* Sn–N bond cleavage in Sn(OH)3-NHSn(OH)3 (a cluster model of an oxidized tin nitride surface) by H3PO4 in aqueous solution, plus 3 explicit H2O, etchant conc. 1 M, route beginning with attachment of the incoming group to the metal: ωB97M-V/SMD//B3LYP-D4 (remark: this method missed its lab check; rough, as its top isn't a saddle; the metal has fewer neighbors than in many solids, so may react far more easily than its film; the metal may hold too few waters; ωB97M-V's barriers on metals are below measured ones; forms with a further bridge, which can be much lower, were left out) continuum solvation part of the Gibbs energy barrier at 25 °C 32.7 kJ/mol, thermal enthalpy part of the Gibbs energy barrier at 25 °C -1.1 kJ/mol, entropic (-TΔS) part of the Gibbs energy barrier at 25 °C 1.3 kJ/mol